Computed values

r2SCAN ΔSCF on r2SCAN+rVV10 geometries predicts that a surface O atom (bonded to Si, and to Ta of the adsorbate; 0.1 Å above the adsorbate-free surface's top heavy atom) beside the adsorbed product of the step O-Ta(NMe2)4* + NH3 → O-Ta(NH2)(NMe2)3* + HNMe2 (earlier: Ta(NMe2)5 binds at O-H and loses NMe2 as HNMe2) on (101) face of alpha-cristobalite SiO₂ carrying 4.9 hydroxyls per square nanometre as single silanols (coverage 0.61 per nm²) (remark: its lab check passed, but had no case like this; the product may have lower forms) has an O 1s BE (vs. E_vac of the adsorbate-free surface, one-point calibration to experiment) of 536.41 eV, an EB(O 1s) − EB(substrate O 1s) of -1.56 eV, an initial-state contribution to the O 1s core-level shift relative to the substrate peak of -0.72 eV and an O 1s XPS shift due to final-state effects, measured from the substrate's own peak of -0.84 eV.